Computed values

| Compound | Symmetry | Case | Functional | Calculated E_g [eV] |
|---|---|---|---|---|
| Tl2Au2Se3S | Amm2 | +2.4% uniaxial strain along [010], other dimensions held | AM05 | 0.00 |
| orthorhombic Hg2Cd3S4Te | Imm2, orthorhombic | - | HSE06 | 0.72 |
| trigonal Pt2Hf2Se7Te | P3m1, trigonal | - | HSEsol | 0.34 |
| orthorhombic molybdenum tantalum silicide (Mo2TaSi3) | Amm2, orthorhombic | - | HSE06 | 0.00 |